Calculated properties

[r²SCAN+rVV10] Sn:HfO₂ in the antipolar Pbca phase, 6.25 cation% Sn, Hf₃₀Sn₂O₆₄ SQS supercell, one configuration, matched to the polar phase's (001) plane at +2% biaxial strain, own lowest-energy orientation: mean atomic charge of Sn from Bader analysis = 2.58 e, mean atomic charge of Hf from Bader analysis = 2.73 e, mean atomic charge of O from Bader analysis = -1.36 e